Computed values

At the DFT-LDA level, VSnS4 (P2/m, No. 10) (uniaxially strained by -0.8% along [001]) shows an electronic density of states near the Fermi level (within about 0.2 eV) of 0.445 states/eV per atom, an electron spin polarization in an energy window around EF of 38.19 %, a maximum spin magnetic moment on a single atom of 0.733 Bohr magnetons, a strain energy per atom of 0.474 meV per atom and an axial stress under uniaxial loading (tensile positive) of -1.094 GPa.
At the SevenNet-0 (machine-learned potential) level, NaSbSe2 (R-3m, No. 166) shows a VRH shear modulus G of 16.90 GPa, an isotropic Young's modulus in the Voigt–Reuss–Hill (VRH) scheme of 44.06 GPa, an elastic tensor component C11 of 65.59 GPa, an elastic tensor component C12 of 27.11 GPa, an elastic tensor component C13 of 25.31 GPa and an elastic tensor component C33 of 51.91 GPa.